First-principles data

Q: What does DD-r²SCAN give for a missing Mg atom in B1 magnesia (spin magnetic moments of 4 and 3 μB in charge states +2 and +1, respectively) (remark: the spin is unsure; the carrier changes its orbital on the way; such barriers missed their lab check, and real ones can be far lower)?
A: The classical hole-capture energy barrier from the crossing of the configuration-coordinate curves, initial charge +1 is 0.01 eV and the E_b (Marcus), hole capture, q = +1 is 0.01 eV.

Q: What does RPBE//rev-vdW-DF2 give for the H adatom on CH3-precovered, Si-terminated CoSi2(111) (5.4 CH3 per nm²) (lateral cell area: 1.12 nm²) (remark: the same calculation in rev-vdW-DF2 missed its lab check on clean surfaces; the surface itself rearranges)?
A: The ΔE_form, H2(g) reference is -0.49 eV and the ΔΔE_ads vs. clean surface (positive = weaker binding) is -0.22 eV.